First-principles data

Co₄Al (space group C2/m, #12) / PBEsol / magnetic moment 1.11 μB per atom
PrRh3B2 (space group P6/mmm) / BEEF-vdW / magnetic moment 0.34 μB per atom